We ran PBE0-D3(BJ)//ωB97X-D3(BJ) on the gas-phase ion-pair formation e⁻ + ScCl2(SMe) → ScCl2⁺ + SMe⁻ + e⁻ (remark: not checked against measurements) and found that its thermochemical onset at 0 K is 9.06 eV.
We ran r2SCAN-D4//ωB97X-D3(BJ) on the gas-phase dissociative ionization e⁻ + CuCp(OH) → CuCp + OH⁺ + 2 e⁻ (remark: not checked against measurements; the double hybrid and the other functionals disagree) and found that its thermochemical onset at 0 K is 16.42 eV.
We ran PBE0-D3(BJ)//ωB97X-D3(BJ) on the gas-phase dissociative electron attachment e⁻ + BMeCl → BCl + CH3⁻ (remark: not checked against measurements) and found that its thermochemical onset at 0 K is 3.11 eV.
When the electron-impact fragmentation of TaCl₄I gas into the cation TaCl₃I⁺ and the atomic anion Cl⁻ is calculated with ωB97M-V//ωB97X-D3(BJ) (remark: not checked against measurements), the thermochemical onset at 0 K is 7.03 eV.
We ran PBE0-D3(BJ)//ωB97X-D3(BJ) on the gas-phase DEA channel SnH₃(OH) + e⁻ → SnH₃⁻ + OH (remark: not checked against measurements) and found that its thermochemical onset at 0 K is 1.87 eV.
We ran CCSD(T)//ωB97X-D3(BJ) on the gas-phase dissociative ionization e⁻ + CH2FO → HCOF⁺ + H + 2 e⁻ (parent molecule: fluoromethoxy radical) (remark: not checked against measurements) and found that its thermochemical onset at 0 K is 12.68 eV.
We ran r2SCAN-D4//ωB97X-D3(BJ) on the reaction CF₃Cl(g) + e⁻ → CF₂Cl⁺(g) + F(g) + 2e⁻ and found that its thermochemical onset at 0 K is 13.65 eV.
When the gas-phase ion-pair formation e⁻ + SnH3(OiPr) → SnH3⁻ + OiPr⁺ (rearranged) + e⁻ is calculated with ωB97M-V//ωB97X-D3(BJ) (remark: not checked against measurements), the thermochemical onset at 0 K is 7.00 eV.
We ran r2SCAN-D4//ωB97X-D3(BJ) on gas-phase negative ion formation via e⁻ + CHBr → CBr⁻ + H (remark: not checked against measurements; a ground state's spin is unsure) and found that its thermochemical onset at 0 K is 1.79 eV.
We ran r2SCAN-D4//ωB97X-D3(BJ) on the reaction RuI₂(g) + e⁻ → RuI⁺(g) + I(g) + 2e⁻ (remark: not checked against measurements; includes a large, rough spin-orbit shift) and found that its thermochemical onset at 0 K is 10.65 eV.
When the gas-phase ion-pair formation e⁻ + Rh(MeCp)(C4H6) → Rh(MeCp)⁻ + 1,3-C4H6⁺ + e⁻ (ligand: butadiene) is calculated with ωB97M-V//ωB97X-D3(BJ) (remark: not checked against measurements; the double hybrid and the other functionals disagree), the thermochemical onset at 0 K is 11.38 eV.
We ran B2GP-PLYP-D3(BJ)//ωB97X-D3(BJ) on the electron-impact fragmentation of RhH(CO)₃ gas into the cation Rh(CO)₃⁺ and the atomic anion H⁻ (remark: not checked against measurements) and found that its thermochemical onset at 0 K is 10.07 eV.
When the gas-phase dissociative electron attachment e⁻ + HNEtMe → NEtMe + H⁻ (parent molecule: ethylmethylamine) is calculated with ωB97M-V//ωB97X-D3(BJ) (remark: not checked against measurements), the thermochemical onset at 0 K is 3.15 eV.
When the gas-phase dissociative ionization e⁻ + Ir(PF3) → Ir⁺ + PF3 + 2 e⁻ is calculated with ωB97M-V//ωB97X-D3(BJ) (remark: not checked against measurements; a ground state's spin is unsure), the thermochemical onset at 0 K is 11.27 eV.
When the reaction IrI(CO)₂(g) + e⁻ → Ir(CO)₂⁺(g) + I(g) + 2e⁻ is calculated with r2SCAN-D4//ωB97X-D3(BJ) (remark: not checked against measurements; a ground state's spin is unsure), the thermochemical onset at 0 K is 11.54 eV.
When O⁺ fragment ion production via e⁻ + RuOCl₂ → RuCl₂ + O⁺ + 2e⁻ in the gas phase is calculated with PBE0-D3(BJ)//ωB97X-D3(BJ) (remark: not checked against measurements; a ground state's spin is unsure), the thermochemical onset at 0 K is 17.88 eV.
We ran B2GP-PLYP-D3(BJ)//ωB97X-D3(BJ) on the electron-impact fragmentation of WO₂F₂ gas into the cation WO₂F⁺ and the atomic anion F⁻ (remark: not checked against measurements) and found that its thermochemical onset at 0 K is 12.33 eV.
When the Ta(OH)₃ + O⁻ channel of DEA to gaseous TaO(OH)₃ is calculated with r2SCAN-D4//ωB97X-D3(BJ) (remark: not checked against measurements), the thermochemical onset at 0 K is 6.88 eV.
We ran r2SCAN-D4//ωB97X-D3(BJ) on the gas-phase ion-pair formation e⁻ + CH3I → CH3⁺ + I⁻ + e⁻ (remark: not checked against measurements) and found that its thermochemical onset at 0 K is 9.36 eV.
We ran PBE0-D3(BJ)//ωB97X-D3(BJ) on the reaction SnH(NH₂)(g) + e⁻ → Sn(NH₂)⁺(g) + H(g) + 2e⁻ (remark: not checked against measurements) and found that its thermochemical onset at 0 K is 9.23 eV.
We ran PBE0-D3(BJ)//ωB97X-D3(BJ) on the gas-phase ion-pair formation e⁻ + GaFBr2 → GaBr2⁺ + F⁻ + e⁻ (remark: not checked against measurements) and found that its thermochemical onset at 0 K is 9.57 eV.
When the SnF₂Br + F⁻ channel of DEA to gaseous SnF₃Br is calculated with PBE0-D3(BJ)//ωB97X-D3(BJ) (remark: not checked against measurements), the thermochemical onset at 0 K is 1.16 eV.
When the gas-phase dissociative ionization e⁻ + Sn(OH)(dmamp) → Sn(dmamp) + OH⁺ + 2 e⁻ (dmamp: 1-dimethylamino-2-methyl-2-propoxo) is calculated with ωB97M-V//ωB97X-D3(BJ) (remark: not checked against measurements), the thermochemical onset at 0 K is 17.18 eV.
We ran r2SCAN-D4//ωB97X-D3(BJ) on the reaction NiClBr(g) + e⁻ → NiCl⁺(g) + Br(g) + 2e⁻ (remark: not checked against measurements) and found that its thermochemical onset at 0 K is 12.58 eV.